1. HP1-SiS2 in P21/c: vdW-DF-C09 average electron effective mass 0.51 m_0
2. La2NiZnO6 in R-3: LDA average electron effective mass 1.61 m_0
3. Na2InBiI6 in R3, (0001) in-plane biaxial strain of -1%: HSE06 (remark: doubtful) average electron effective mass 0.58 m_0
4. Bi2InGaC2O2 in P3m1: r²SCAN (remark: doubtful) average electron effective mass 0.22 m_0
5. PbHfN2 in P4/nmm, constrained to the BaHfN2 lattice: PBEsol average electron effective mass 0.27 m_0
6. HfSi2O6 in C222, external pressure of 5 GPa: mBJ (remark: doubtful) average electron effective mass 5.11 m_0
7. K2HfPoO6 in Fm-3m: PBEsol average electron effective mass 0.34 m_0
8. KScS2 in P63/mmc: LDA average electron effective mass 0.62 m_0
9. Al5GaP5As in Pmm2, +4.5% shear deformation between [001] and [010]: PBEsol average electron effective mass 0.32 m_0
10. ilmenite-type CaSnO3, -4.5% biaxial (0001) strain at constant perpendicular cell length: PBEsol average electron effective mass 0.40 m_0
11. CsRb2TcO4 in I-4: r²SCAN average electron effective mass 1.61 m_0
12. MgZn6S6Se in R3m: PBEsol average electron effective mass 0.16 m_0